DFT results

r2SCAN with semicore states gives an O atom (bonded to 2 Ga and 1 Zn at 1.87 to 1.99 Å) in underdense amorphous InGaZnO4 of density 4.75 g/cm³ (pristine, quenched model 7) (remark: such values missed their lab check; a learned potential made the glass) a ¹⁷O NMR quadrupolar coupling parameter C_Q of 4.76 MHz.